Simulation summary

Task: estimate the DFT (PBEsol) result for a (100) slab of ordered HgS0.2Te0.8 (space group Imm2) (film thickness 6.8 Å).
Answer: calculated minimum direct band gap 0.771 eV

Q: What does DFT (PBE) give for a thin film exposing the (111) face of LiZn (thickness ≈ 14 Å, Pd substituted for the outermost Li)?
A: The calculated VBM–CBM gap is 0.0 eV.

Task: estimate the DFT (PBE) result for neutral interstitial Si (Si_i) in Ti2IrPdSi4 (space group Pm) (vs. pure elements, 32 atoms/cell).
Answer: defect formation enthalpy ΔHf 1.3 eV

Task: estimate the DFT (r2SCAN) result for In2GaAsP2 (space group P4mm) (remark: doubtful: it includes the strain energy of another functional's geometry).
Answer: heat of formation 0.0 eV/atom

Task: estimate the DFT (LDA) result for a (110) slab of zircon-type LaVO4 (film thickness 7.9 Å) (remark: doubtful: it includes the strain energy of another functional's geometry).
Answer: surface energy γ 0.9 J m⁻²

Task: estimate the PET-OMat-S (machine-learned potential) result for a neutral Nb vacancy (V_Nb) in TiNbB4 (space group P-3m1) (vs. pure elements, 54 atoms/cell).
Answer: defect formation enthalpy ΔHf 2.9 eV

Q: What does DFT (PBEsol) give for a (11-20) slab of Y2PtPdBi2 (space group R3m) (film thickness 4.7 Å)?
A: The average distance from each atom to its closest neighbor is 2.701 Å, the extent of the slab's atomic coordinates along the surface normal is 2.762 Å and the shortest interatomic distance d_min is 2.617 Å.

Q: What does DFT (r2SCAN) give for ordered Ba0.75Sr0.25Pb (space group Cm)?
A: The density of states within about 0.4 eV of the Fermi energy is 0.414 states/eV per atom.

Task: estimate the DFT (PBE) result for Ta substituting for Sn in SnOS (space group P213) (1 in 8) (remark: doubtful: it includes the strain energy of another functional's geometry).
Answer: substitution energy -3.7 eV

Q: What does rVV10 give for a sheet of VCr2Se2Te4 (space group C2/m) (2 layers)?
A: The density of states within about 0.2 eV of the Fermi energy is 0.539 states/eV per atom, the spin polarization near EF is 45.44 % and the maximum local spin moment is 2.508 μB.

Q: What does DFT (PBE) give for Cd2SnS3 (space group P21/m)?
A: The heat of formation is -0.5 eV/atom.

Task: estimate the DFT (PBE) result for Ge5C3 (space group P-43m).
Answer: B0 121 GPa

Q: What does HSE06@PBE give for InGa2N3 (space group Cmc21)?
A: The calculated VBM–CBM gap is 2.2 eV.

Q: What does DFT (PBEsol) give for a neutral Ni vacancy (3-fold site) in Ni20B6Sn3 (space group Fm-3m) (29-atom cell)?
A: The calculated gap between the highest occupied and lowest unoccupied levels is 0.000 eV.

Task: estimate the r2SCAN+rVV10 result for a neutral Te vacancy (V_Te) (next to 3 Bi and 3 Ge) in GeBi2Te4 (space group R3m) (vs. pure elements, 28 atoms/cell).
Answer: defect formation enthalpy ΔHf 1.9 eV

Task: estimate the PBE+D3(BJ) result for a (11-20) slab of Cd2PCl (space group P3m1) (film thickness 4.3 Å) (remark: doubtful: it includes the strain energy of another functional's geometry).
Answer: surface energy γ 0.3 J m⁻²